elementary step *HCl → *Cl + *H on Cu(111) by rev-vdW-DF2 (remark: this method missed its lab check) => activation energy from the adsorbed reactant 0.21 eV, E_TS relative to the gas-phase reactant 0.02 eV
CF₃C(O)₂CC(CF₃)O(ads) → CF₃C(O)CC(CF₃)O(ads) + O(ads) on the Rh(211) surface by optB88-vdW//rev-vdW-DF2 (remark: the same calculation in rev-vdW-DF2 missed its lab check) => activation energy from the adsorbed reactant 0.40 eV
dissociation of adsorbed cyclo[C(CH₂CH₃)CH₂CH₂CH₂CH] into cyclo[C(CH₂CH₃)CH₂CH₂CHCH]* and H* on Ir(111) by optB88-vdW//rev-vdW-DF2 (remark: the same calculation in rev-vdW-DF2 missed its lab check) => activation energy from the adsorbed reactant 0.53 eV, E_TS relative to the gas-phase reactant -0.95 eV
dissociation of adsorbed cyclo[CCCH₂CH₂CHCHCH₂CH] into cyclo[CCCH₂CH₂CCHCH₂CH]* and H* on Ru(0001) by RPBE//rev-vdW-DF2 => activation energy from the adsorbed reactant 0.37 eV
SiCH₃(ads) → CH₃(ads) + Si(ads) on the Mo(110) surface by r²SCAN+rVV10//rev-vdW-DF2 (remark: the same calculation in rev-vdW-DF2 missed its lab check) => activation energy from the adsorbed reactant 1.30 eV
reaction Ti(N(CH3)2)3(Cp)* → Ti(N(CH3)2)2(Cp)* + N(CH3)2* on Si-terminated C49-TiSi2(021) (axes a < c < b) by optB88-vdW//rev-vdW-DF2 (remark: the same calculation in rev-vdW-DF2 missed its lab check) => activation energy from the adsorbed reactant 0.69 eV, E_TS relative to the gas-phase reactant -0.65 eV
elementary step CH₃C(CH₂)(CH₃)N* → CH₃C(CH)(CH₃)N* + H* on Si-terminated MoSi₂(101̄1) (hexagonal phase) by rev-vdW-DF2 (remark: this method missed its lab check) => activation energy from the adsorbed reactant 1.04 eV
the reaction Sc(N(CH3)2)2* → Sc(CH3NCH2)(N(CH3)2)* + H* on Al/Sc-terminated Al3Sc(111) by optB88-vdW//rev-vdW-DF2 (remark: the same calculation in rev-vdW-DF2 missed its lab check) => activation energy from the adsorbed reactant 0.86 eV
surface reaction CH₃NHC* → CH₃NC* + H* on the Ni-terminated δ-Ni₂Si(100) surface (axes b < a < c) by r²SCAN+rVV10//rev-vdW-DF2 (remark: the same calculation in rev-vdW-DF2 missed its lab check) => activation energy from the adsorbed reactant 1.17 eV
the reaction CH3N(C)CH2CH2NCH* → CH3N(C)CH2CH2N* + CH* on Al/Ni-terminated NiAl(110) by r²SCAN+rVV10//rev-vdW-DF2 (remark: the same calculation in rev-vdW-DF2 missed its lab check) => activation energy from the adsorbed reactant 1.00 eV
reaction cyclo[CH(SiH₂)CHCHCHCH]* → (Cp)* + SiH₂* on Si-terminated NiSi₂(111) by rev-vdW-DF2 (remark: this method missed its lab check) => activation energy from the adsorbed reactant 1.23 eV
Ta(NH₂)F₃* dissociation to Ta(NH)F₃* + H* over ε-TaN(101̄1) with N termination by RPBE//rev-vdW-DF2 => activation energy from the adsorbed reactant 1.39 eV